Computed values

At the r²SCAN-D4//PBE0-D3(BJ) level, gaseous MnCp2 (remark: a ground state's spin is unsure) shows an energy of the doublet relative to the sextet of -23.6 kJ/mol.

At the PBE0-D3(BJ) level, gaseous Fe(iPr-amd)3 (iPr-amd: N,N'-diisopropylacetamidinato) (remark: a ground state's spin is unsure) shows an energy of the doublet relative to the sextet of 44.1 kJ/mol and an energy of the quartet relative to the sextet of 56.6 kJ/mol.

At the r²SCAN-D4//PBE0-D3(BJ) level, gaseous Fe(iPr-fmd)3 (iPr-fmd: N,N'-diisopropylformamidinato) (remark: a ground state's spin is unsure) shows an energy of the doublet relative to the sextet of 16.4 kJ/mol and an energy of the quartet relative to the sextet of 54.4 kJ/mol.